{"formula": "bare Rh(111)", "case": "surface Rh atom (bonded to H and 9 Rh; level with the adsorbate-free surface's top heavy atom; one of 4 alike) beside reacted SiH2(NMe2)2 (split into C4H12N2Si (on Rh) and 2 × H (on Rh)), coverage 1.01 per nm²", "xc": "r²SCAN ΔSCF on r²SCAN+rVV10 geometries", "remark": "its lab check passed, but had no case like this; other products may be lower", "core-level Rh 3d5/2 binding energy (from the Fermi level, calibrated to one measured line) [eV]": 306.81, "core-level Rh 3d5/2 binding-energy shift (relative to the substrate's own line) [eV]": -0.41, "initial-state part of the Rh 3d5/2 shift (relative to the substrate's own line) [eV]": -0.46, "final-state (screening) part of the Rh 3d5/2 shift (relative to the substrate's own line) [eV]": 0.05}